According to scalar-relativistic r²SCAN, the helium–palladium neutral-atom pair in isolation (lowest state found, referenced to the free atoms) (remark: not checked against measurements) has an energy relative to the separated atoms at R = 0.7 Å of 65.11 eV, an energy relative to the separated atoms at R = 0.8 Å of 38.85 eV, an energy relative to the separated atoms at R = 0.9 Å of 23.38 eV, an energy relative to the separated atoms at R = 1 Å of 13.99 eV, an energy relative to the separated atoms at R = 1.1 Å of 8.249 eV and an energy relative to the separated atoms at R = 1.2 Å of 4.763 eV. At the HSE06 on r²SCAN geometries level, an O atom (bonded to 1 Ga and 2 Zn; to 1 In, 1 Ga and 2 Zn without the defect; 2.91 Å from the defect) at interstitial H (charge -1; as H on metal; nearest metals Zn at 1.6 Å, Zn at 1.6 Å, In at 2.7 Å, Zn at 3.1 Å and Zn at 3.2 Å) in amorphous In-Ga-Zn-O (In:Ga:Zn = 1:3:6) (remark: such values missed their lab check; a learned potential made the glass; usually not the lowest form at this charge; includes a lasting rearrangement of the glass) shows a ¹⁷O quadrupole coupling constant (C_Q) of 3.85 MHz. At the transition-state theory with Eckart tunneling on ωB97M-V//ωB97X-D3(BJ) level, Zn(C2H5)2 + HI → Zn(C2H5)I + C2H6 (gas-phase protonolysis) (remark: this method missed its lab check on rates) shows a log10 k_HPL at 100 °C (k in cm³/molecule/s) of -16.7, a log10 k_HPL at 200 °C (k in cm³/molecule/s) of -16.0, a log10 k_HPL at 300 °C (k in cm³/molecule/s) of -15.5 and a log10 k_HPL at 400 °C (k in cm³/molecule/s) of -15.2. At the DFT-r2SCAN level, migration of the gold interstitial in monoclinic HfO2 (P2_1/c, #14) (path: the lowest for long-range travel, charge +3) (remark: a rival form or path lies close; not checked against measurements) shows a migration energy Em at ΔV/V0 = -1.5% (hydrostatic) of 3.932 eV, a migration energy Em at ΔV/V0 = +1.5% (hydrostatic) of 3.738 eV, a migration energy at -2% biaxial strain in the (001) plane of 3.903 eV, a migration energy at +2% biaxial strain in the (001) plane of 3.659 eV, a migration energy at -1% strain under uniaxial stress along [100] of 3.742 eV and a migration energy at +1% strain under uniaxial stress along [100] of 3.935 eV. According to r²SCAN+rVV10//rev-vdW-DF2, MoO2Cl2* → MoOCl2* + O* on Cl-precovered, Si-terminated tetragonal MoSi2(112) (8.1 Cl/nm²) (supercell area of 1.24 nm²) (remark: the same calculation in rev-vdW-DF2 missed its lab check on clean surfaces' barriers; the surface itself rearranges; the layer rearranges into a higher form than its reference, and a lower one may exist; it may split as it lands; the layer has a lower arrangement that the search missed; may include a further rebuilding of the surface) has an activation energy (Ea) relative to the adsorbed reactant state of 0.13 eV. At the r²SCAN+rVV10//rev-vdW-DF2 level, splitting of chemisorbed SiHF3 into adsorbed SiF3 and a hydrogen adatom on Si-terminated Mo3Si(110) (remark: the same calculation in rev-vdW-DF2 missed its lab check; the top lies below the separated reactants or products) shows an activation energy (Ea) relative to the adsorbed reactant state of 0.03 eV and an ETS relative to the gas-phase reactant of -0.89 eV. According to r²SCAN with HSE06 band edges, nitrogen at an interstitial site (N_i) in hexagonal La2O3 (remark: a lower state may be missing; a further charge may be stable) has a most positive stable charge of 3 e. At the r²SCAN-D4//ωB97X-D3(BJ) level, e + SnH(OH)3 → OH + SnH(OH)2+ + 2e (dissociative ionization, gas phase) (remark: not checked against measurements) shows a 0 K thermochemical threshold energy of 11.47 eV. According to ωB97X-D3(BJ), gaseous MoCl5⁻ (triplet, anion of: molybdenum pentachloride) has a shortest centre–ligand Mo–Cl bond distance of 2.263 Å, a maximum Mo–Cl distance (central atom to ligand) of 2.380 Å, a min ∠Cl-Mo-Cl of 90 ° and a max. bond angle Cl-Mo-Cl of 180 °. At the RPBE//rev-vdW-DF2 level, the surface reaction SiH4(ads) → SiH3(ads) + H(ads) on Co/Si-terminated CoSi(100) initially covered with 8.5 Cl adatoms per nm² (supercell area of 1.17 nm²) (remark: the surface itself rearranges; it binds differently on the clean surface; the clean surface's value is doubtful) shows a ΔETS relative to the clean surface (gas-phase reference for both) of 2.16 eV. According to DFT-r2SCAN, InGaZnO4 (R3m) with Sn on 4% of the In sites (4.9×10²⁰ cm⁻³) (crystal with Ga and Zn in separate layers, periodic array of neutral dopants, at the undoped r2SCAN lattice, no spin-orbit coupling) (remark: not checked against measurements) has a Fermi level relative to the conduction band minimum of the undoped host at the same electron concentration with a jellium background of 0.789 eV. At the DFT-r2SCAN level, an O atom (bonded to 2 In and 1 Ga; 3.16 Å from the defect) at an O vacancy holding two H (charge +2; as one H on metal and a hydroxyl; the missing O was bonded to 3 In; nearest metals In at 1.8 Å, In at 2.2 Å, In at 2.3 Å, In at 3.7 Å and In at 3.7 Å) in amorphous indium gallium oxide with an atomic In:Ga ratio of 3:1 (remark: not checked against measurements; a learned potential made the glass; without the cell's charged background, about 0.2 eV higher per unit of positive charge; with the core hole its sign may differ) shows an O 1s binding energy shift in the initial-state approximation, relative to the O mean in the pristine film of -0.18 eV and an O 1s binding energy shift in the initial-state approximation, relative to the same atom without the defect of 0.08 eV. At the DFT-r2SCAN level, migration of the germanium interstitial in 4H-SiC (P6_3mc, #186) (path: the lowest for long-range travel within one plane, charge +2) (remark: a rival form or path lies close; not checked against measurements) shows a minimum eigenvalue of ΔPij = Pij(saddle) − ⟨Pij(ground state)⟩, averaged over orientations, P being the elastic dipole tensor (positive for expansion) of -3.5 eV, a ΔP2 (ΔP1 ≤ ΔP2 ≤ ΔP3), principal values of the saddle-point elastic dipole minus the orientation-averaged ground-state dipole, positive = expansive of 0.3 eV and a highest principal value of the activation elastic dipole tensor (saddle point minus orientation-averaged ground state, positive for expansion) of 10.9 eV. According to transition-state theory on rev-vdW-DF2//r²SCAN+rVV10, bis(cyclopentadienyl)dimethylhafnium adsorbed on a full inhibitor layer of butanethiol (bound by BuSH → C4H9* + S* + ½ H2; 2.7 per nm²), less one molecule per cell, on bare W(110) surface (lateral cell area 1.48 nm², under 10 Pa of gas) (remark: not checked against measurements; with estimated vibrations) has a common logarithm of the fraction of sites occupied by the intact molecule at equilibrium at 250 °C, disregarding reactions of -4.3. According to ωB97X-D3(BJ), gaseous NI (name: nitrogen monoiodide) has a N Hirshfeld charge of -0.14 e, an I Hirshfeld charge of 0.14 e, a Hirshfeld Nα − Nβ for the N atom of 1.64 and a Hirshfeld Nα − Nβ for the I atom of 0.36. According to r²SCAN on r²SCAN+rVV10 geometries, a surface O atom (bonded to 2 H and In; donating an H bond to Cl, donating an H bond to O; 0.3 Å above the adsorbate-free surface's top heavy atom) beside intact adsorbed ZrCl4 on amorphous InGaZnO4 with 6.9 OH groups/nm² (0.86 nm⁻² coverage) (remark: one small patch, and a learned potential made the glass; the surface is metastable, as it has a lower form; a bond of the surface opens) has a Bader atomic charge q(O) in the electronic ground state of -1.31 e and a net Bader charge of the core-ionized oxygen atom, core-hole charge included of -0.84 e. At the HSE06 on r²SCAN geometries level, an O atom (bonded to 1 In and 3 Zn; to 2 In and 2 Zn without the defect; 3.37 Å from the defect) at an O vacancy holding one H (charge -1; as H on metal; the missing O was bonded to 1 In and 2 Zn; nearest metals Zn at 1.8 Å, Zn at 2.0 Å, In at 2.2 Å, In at 3.2 Å and Zn at 3.3 Å) in amorphous indium zinc oxide with an atomic In:Zn ratio of 1:2 (remark: such values missed their lab check; a learned potential made the glass; it may ionize in a larger cell; metals trap two of the electrons, and in HSE06 such forms are almost never as stable as charge +1) shows a ¹⁷O quadrupole coupling constant (C_Q) of 2.13 MHz. According to HSE06 on r²SCAN geometries, an ordered substitutional alloy with Be occupying 1/8 of the Al sites in AlN (P6_3mc, #186) (wurtzite-type, uncharged Al7BeN8 cell in space group P3m1, under pure shear stress along [-12-10] on (10-10), remaining stresses relaxed) (remark: on a coarse k-mesh that may miss the band edges) has a band gap at the r2SCAN peak stress (highest occupied to lowest unoccupied level, zero if the solute adds carriers) of 0.00 eV. At the DD-PBE0 on HSE06 geometries level, the arsenic–nitrogen complex (AsSi–NO) in alpha-quartz SiO2 (charge -1, spin 1/2, about C1 symmetry, nucleus: O with 2 Si at 1.60 to 1.61 Å, 4.4 Å from the atom with the most spin) (remark: this charge is never the stable one) shows an isotropic ¹⁷O hyperfine constant A_iso of -7.79 MHz, an electron–nuclear dipolar coupling constant T for ¹⁷O (A∥ = A_iso + 2T) of -0.90 MHz, a nuclear quadrupole coupling constant of ¹⁷O of -5.44 MHz and a Voronoi spin population of the atom of 0.006 electrons. According to rev-vdW-DF2, Ir(CH3C(O)CC(CH3)O)(C2H4)2 on Ir(111) (remark: some starts fell apart, so it may be short-lived) has a net atoms-in-molecules (AIM) charge of the adsorbate of -0.47 e, a ΔWF on adsorption, 1.61 nm² per adsorbate of -1.08 eV and a top harmonic vibrational frequency of the adsorbed species of 3108 cm^-1. According to optB88-vdW//rev-vdW-DF2, C2H2* dissociation to CHC* + H* on O/Mo(110) with 10.7 O atoms/nm² (supercell area of 1.12 nm²) (remark: the same calculation in rev-vdW-DF2 missed its lab check on clean surfaces' barriers; the layer has a lower arrangement that the search missed; the layer rearranges into a higher form than its reference, and a lower one may exist; any barrier to entering the layer is left out) has an ETS relative to the gas-phase reactant of -1.66 eV. According to r²SCAN on r²SCAN+rVV10 geometries, one NH3 molecule in organosilica glass (SiCOH) with Si:CH3 = 3:2 (model composition Si27C18O45H54) (min.-energy site, 1 cell, d(center–nearest atom) = 1.19 Å in pristine glass, min. contact d(H···H) = 2.44 Å) (remark: not checked against measurements; the glass is a bond-switching model) has an E(host + dissolved gas) − E(host) − E(free gas) of -0.21 eV. According to r²SCAN+rVV10//rev-vdW-DF2, C2H4(ads) on Cu(111) (remark: the same calculation in rev-vdW-DF2 missed its lab check on binding energies) has an adsorption free energy in the harmonic approximation at 200 °C and 10 Pa of 0.47 eV, an adsorption free energy in the harmonic approximation at 300 °C and 10 Pa of 0.69 eV and an adsorption free energy in the harmonic approximation at 400 °C and 10 Pa of 0.91 eV. At the B2GP-PLYP-D3(BJ)//ωB97X-D3(BJ) level, the dissociative (e,2e) reaction of gas-phase Ru(O)H2 leading to atomic O and rearranged RuH2⁺ (remark: not checked against measurements) shows a 0 K thermochemical threshold energy of 12.65 eV. According to transition-state theory with Eckart tunneling on CCSD(T)//ωB97X-D3(BJ), MoO2F2 + HI → MoO2FI + HF (gas-phase protonolysis) (remark: the same calculation in ωB97M-V missed its lab check on rates; its basis overbinds saddles with such heavy atoms, so the barrier is probably too low) has a log10 k_HPL at 100 °C (k in cm³/molecule/s) of -19.2, a log10 k_HPL at 200 °C (k in cm³/molecule/s) of -18.0, a log10 k_HPL at 300 °C (k in cm³/molecule/s) of -17.1 and a log10 k_HPL at 400 °C (k in cm³/molecule/s) of -16.5. At the r²SCAN+rVV10 level, a surface Ti atom (bonded to 8 Si, and to Cl of the adsorbate; 0.1 Å above the adsorbate-free surface's top heavy atom; one of 2 alike) beside reacted SiH2Cl2 (split into SiH2 (on Si and Ti) and 2 × Cl (on Ti)) on bare C54-TiSi2(001) (coverage 0.64 per nm²) (remark: the thin slab distorts; the surface is metastable, as it has a lower form; other products may be lower) shows a Ti-Si bond length (min) of 2.66 Å, a d_max(Ti–Si) of 2.87 Å and a Ti(surface)-Cl(adsorbate) bond distance of 2.26 Å. According to DFT-PBEsol, NiSi (Pmmn, #59) (r²SCAN geometry, a < b < c setting) has a G/A (ballistic) across (111) of 0.561 ×10¹⁵ S/m². At the r²SCAN+rVV10 level, the reaction O-[C3H9Si]* + HfCl4 → O-HfCl3* + [C3H9Si]Cl at a full inhibitor layer of (dimethylamino)trimethylsilane (bound by SiMe3(NMe2) + H* → SiC3H9* + C2H7N; 2.7 per nm²) on amorphous Al2O3 with 7.2 OH/nm² (surface cell area 1.11 nm²) (remark: one patch of a glass that a learned potential made; the slab has a lower form) shows a transition-state Bader charge of the reacting O atom of -1.55 e, a transition-state Bader charge of the reacting Si atom of 2.93 e, a transition-state Bader charge of the reacting Hf atom of 2.49 e and a transition-state Bader charge of the reacting Cl atom of -0.68 e. At the r²SCAN+rVV10//rev-vdW-DF2 level, RuO3(OH) on CsCl-type RuSi(110) terminated by both Ru and Si (remark: the same calculation in rev-vdW-DF2 missed its lab check) shows a formation energy with Ru(s), H2O(g) and H2(g) as reference states of 1.02 eV. At the ωB97M-V//ωB97X-D3(BJ) level, the gas-phase dissociative electron attachment e⁻ + ZnMe(hfac) → Zn(hfac) + CH3⁻ (hfac: hexafluoroacetylacetonato) (remark: not checked against measurements) shows a 0 K thermochemical threshold energy of 3.15 eV. According to ωB97M-V//ωB97X-D3(BJ), the gas-phase dissociative ionization e⁻ + CF3CHO → CF3⁺ + HCO + 2 e⁻ (parent molecule: trifluoroacetaldehyde) has a 0 K thermochemical threshold energy of 12.46 eV. According to scalar-relativistic r²SCAN, the technetium–ruthenium neutral-atom pair in isolation (screened-to-unscreened ratio of the internuclear potential, for the lowest state found) (remark: not checked against measurements) has a Coulomb screening factor for atoms 0.3 Å apart of 0.123, a Coulomb screening factor for atoms 0.35 Å apart of 0.0980, a Coulomb screening factor for atoms 0.4 Å apart of 0.0780, a Coulomb screening factor for atoms 0.45 Å apart of 0.0618, a Coulomb screening factor for atoms 0.5 Å apart of 0.0500 and a Coulomb screening factor for atoms 0.6 Å apart of 0.0341.